formula  case  functional  remark  result
a-HfO2 (6.7 OH/nm²)  reaction [C4H9S]* + Y(MeCp)3 → MeCp* + [C4H9S]Y(MeCp)2 (Y(MeCp)3 = tris(methylcyclopentadienyl)yttrium) at a full inhibitor layer of butanethiol (bound by BuSH + OH* → C4H9S* + H2O; 3.3 per nm²), 1.19 nm² periodic slab model  rev-vdW-DF2//r2SCAN+rVV10  not checked against measurements; in the adsorbed product the ligand only bridges to the surface; one patch of a glass that a learned potential made  reaction energy before product desorption, relative to the separated reactants -0.10 eV
bare TiN(100)  reaction [C4H9S]* + AlH3(NMe3) → H* + [C4H9S]AlH2(NMe3) (AlH3(NMe3) = trihydrido(trimethylamine)aluminium) at a full inhibitor layer of butanethiol (bound by BuSH → C4H9S* + ½ H2; 5.6 per nm²), 1.78 nm² cell  rev-vdW-DF2//r2SCAN+rVV10  not checked against measurements; a higher saddle may lie on the way; from a constrained structure, not a true saddle; the reference layer relaxed to a lower form; the top is only an upper limit; the top may be a constrained point on the way into the layer  transition-state energy relative to the separated reactants 1.82 eV
a-SiO2 (4.1 OH/nm²)  reaction Co(CO)3(NO) → Co(CO)2(NO)* + CO, 10 Pa gas pressure, 1.45 nm² cell  transition-state theory on r2SCAN+rVV10  this method missed its lab check on sticking probabilities; one patch of a glass that a learned potential made; the slab has a lower form  log10 of the net rate per site in s⁻¹ at 150 °C, for this reaction in the absence of competing ones -10.4; log10 of the net rate per site in s⁻¹ at 250 °C, for this reaction in the absence of competing ones -8.3; log10 of the net rate per site in s⁻¹ at 350 °C, for this reaction in the absence of competing ones -6.8; log10 of the net rate per site in s⁻¹ at 450 °C, for this reaction in the absence of competing ones -5.7